First-principles data

Compound; Symmetry; Theory; Result
tetragonal Co1 Pd9 Ti2; No. 123; r2SCAN; total magnetic moment per atom 0.00 μB/atom
orthorhombic Ba4 In1 O8 Sb1; No. 65; r2SCAN; "per-atom electron population of the occupied Sb(5s) states 0.7; centroid of the occupied Sb 5s PDOS (E_VBM = 0) -7.50 eV; per-atom electron population of the occupied Sb(5p) states 1.1; centroid of the occupied Sb 5p PDOS (E_VBM = 0) -4.16 eV; per-atom electron population of the occupied O(2p) states 5.2; centroid of the occupied O 2p PDOS (E_VBM = 0) -1.43 eV"
tetragonal Co2 Ir1 Y5; No. 140; r2SCAN; "largest sphere-integrated spin magnetisation 1.20 μB; energy of the most stable non-altermagnetic spin configuration with respect to the most stable altermagnetic one -43 meV per magnetic atom"
monoclinic C11H11F3O4; No. 5; r²SCAN+rVV10; "formation energy relative to the convex hull 300 meV atom⁻¹; energy of cohesion 4.81 eV per atom; calculated density 1.75 g/cm³"